According to r2SCAN, YHfAu5 [#129] has a volume per atom of 19 Å³/atom.